Formula; Space group; Case; Theory; Result
In5AlN2Sb4; No. 6; neutral interstitial Cu atom (Cu_{i}), 24-atom cell; DFT (LDA); mean density of states in a window of roughly ±0.4 eV centred on EF 0.207 states/eV per atom
RuRhCo2(110) slab; No. 123; 5.6 Å film; DFT-PBE; surface energy 2.59 J/m²
Al2In2BP5; Cm; (010) surface, 5.8 Å film; PET-OMat-S (machine-learned potential); surface energy 0.69 J/m²
AuIn2; -; slab model of the (111) surface, about 11 Å thick, with Al for the outermost In; DFT-PBEsol; "average nearest-neighbour interatomic distance 2.777 Å; separation of the outermost nuclei along the surface normal 8.589 Å; substituent–host nearest-neighbor distance in the film 2.710 Å"
Eu2HgCd; No. 139; -; DFT-PBE; maximum local spin moment 6.586 μB
C49 HfSi2; Cmcm; Zr substituting for Hf, 25% Zr; DFT (LDA); mean density of states in a window of roughly ±0.4 eV centred on EF 0.247 states/eV per atom
InGaAlAs3; Pm; -; DFT-r2SCAN; enthalpy of formation -0.47 eV atom⁻¹
BiSbSTe2; No. 160; two-dimensional crystal, 1 layer; HSE06@PBE; theoretical electronic band gap 1.24 eV